[HSE06+SOC] Ba6ZrS8 [Fm-3m, no. 225], hole-type charge carriers: absolute Seebeck coefficient S(T = 900 K) at doping level N = 1e+18 cm⁻³ = 795 uV/K, absolute Seebeck coefficient S(T = 900 K) at doping level N = 1e+19 cm⁻³ = 596 uV/K, absolute Seebeck coefficient S(T = 900 K) at doping level N = 1e+20 cm⁻³ = 398 uV/K, absolute Seebeck coefficient S(T = 900 K) at doping level N = 1e+21 cm⁻³ = 203 uV/K
[r²SCAN] Cu3ScS3 [R-3, no. 148]: root-mean-square displacement of Cu along one axis at 298 K = 0.120 Å, root-mean-square displacement of Sc along one axis at 298 K = 0.090 Å, root-mean-square displacement of S along one axis at 298 K = 0.086 Å
[r²SCAN] Zr2Pd2InSb [I-42d, no. 122], 300 K: wavenumber below which vibrational modes carry 50% of the heat current = 58 1/cm, wavenumber below which vibrational modes carry 90% of the heat current = 141 1/cm
[r²SCAN+U] NiMnF6 [R-3, no. 148], 600 K: lattice heat conductivity = 4.4 W/mK, lattice thermal conductivity without isotope scattering = 4.4 W/mK, lattice thermal conductivity κ_L for 100 nm grains = 3.7 W/mK, lattice contribution to the thermal diffusivity = 1.3 mm²/s, volumetric heat capacity at constant volume = 3.39 MJ/(m³ K), mode-heat-capacity-weighted average anharmonic linewidth as a percentage of frequency = 4.3
[r²SCAN+SOC] Sr4BiSbO [I4mm, no. 107] (remark: The undoped crystal's own electrons and holes change the coefficient by 10 μV/K or more up to 10¹⁸ per cm³ at 900 K, and the second set's often at heavier doping and lower temperature too. Those values hang on the gap, and on giving electrons and holes the same relaxation time. r2SCAN usually makes a gap too narrow. HSE06 gives these bands a gap of 1.11 eV): intrinsic S at 600 K = -155 uV/K, intrinsic S at 900 K = -122 uV/K
[r²SCAN] TiNb4Mn5 [P4/mmm, no. 123]: plasma frequency ω_p = 4.8 eV, square root of the mean-square Fermi velocity = 0.61 ×10⁶ m/s, logarithmic average phonon frequency ω_log = 24 meV, coupling-weighted RMS phonon energy = 28 meV, Eliashberg function moment 2∫ω α²F(ω) dω = 110 meV², λ-weighted median phonon energy = 28 meV
[r²SCAN+U] 2H-BaNiO3: P_s = 0.0 μC cm⁻²
[r²SCAN+rVV10 and r²SCAN] NH4Be2(BO3)F2 [R3, no. 146] (remark: signs depend on the cell's orientation): e11 coefficient = 0.02 C/m2, e14 coefficient = 0.04 C/m2, e15 coefficient = -0.02 C/m2, e22 coefficient = -0.04 C/m2, e31 coefficient = -0.16 C/m2, e33 coefficient = -0.22 C/m2
[r²SCAN+U] Cs2KMnF6 [I4/mmm, no. 139]: phonon contribution to the Helmholtz free energy (T = 50 K) = 36 meV/atom, phonon contribution to the Helmholtz free energy (T = 100 K) = 32 meV/atom, phonon contribution to the Helmholtz free energy (T = 200 K) = 12 meV/atom, phonon contribution to the Helmholtz free energy (T = 298 K) = -18 meV/atom, phonon contribution to the Helmholtz free energy (T = 600 K) = -152 meV/atom, phonon contribution to the Helmholtz free energy (T = 1000 K) = -388 meV/atom
[HSE06+SOC] InAl3Te4 [P6_3mc, no. 186], CB electrons: absolute Seebeck coefficient S(T = 300 K) at doping level N = 1e+18 cm⁻³ = -519 uV/K, absolute Seebeck coefficient S(T = 300 K) at doping level N = 1e+19 cm⁻³ = -323 uV/K, absolute Seebeck coefficient S(T = 300 K) at doping level N = 1e+20 cm⁻³ = -149 uV/K, absolute Seebeck coefficient S(T = 300 K) at doping level N = 1e+21 cm⁻³ = -52 uV/K
[HSE06+SOC] MgHg2S3 [Cmc2_1, no. 36], hole-type charge carriers: absolute Seebeck coefficient S(T = 900 K) at doping level N = 1e+18 cm⁻³ = 738 uV/K, absolute Seebeck coefficient S(T = 900 K) at doping level N = 1e+19 cm⁻³ = 540 uV/K, absolute Seebeck coefficient S(T = 900 K) at doping level N = 1e+20 cm⁻³ = 344 uV/K, absolute Seebeck coefficient S(T = 900 K) at doping level N = 1e+21 cm⁻³ = 162 uV/K
[r²SCAN] Al2CS [P-4m2, no. 115], 600 K: lattice thermal conductivity (κ_l) along [100] = 45 W/mK, lattice thermal conductivity along the b axis = 45 W/mK, c-axis phonon thermal conductivity k_ph = 29 W/mK